Calculations on Ni3VTe2Se2 in Cmm2, no. 35 with r2SCAN yield a size of the spin moment per nickel atom with spin-orbit interaction included of 0.51 μB, a size of the spin moment per vanadium atom with spin-orbit interaction included of 0.49 μB and a total spin magnetic moment with spin-orbit coupling of 2.46 μB per formula unit.
With r2SCAN, we obtain for La2Ru in Pnma, no. 62 a resistivity–mean free path product along the worst axis of 61.8 ×10⁻¹⁶ Ω m².
With r²SCAN+U, we obtain for LiTl2Pu3O12 in C2/m, no. 12 a net magnetization of 0.038 T.
Calculations on RbPbBiBr6 in P-31c, no. 163 with r²SCAN+rVV10 yield a zz component of the Rb electric-field-gradient tensor in its principal axis system of 0.35 ×10²¹ V/m², an EFG asymmetry parameter η at the Rb site of 0.00, a Rb quadrupolar coupling constant C_Q (absolute value) of 1.13 MHz, a frequency of the uppermost Rb NQR line of 0.564 MHz, a zz component of the Pb electric-field-gradient tensor in its principal axis system of 2.10 ×10²¹ V/m² and an EFG asymmetry parameter η at the Pb site of 0.00.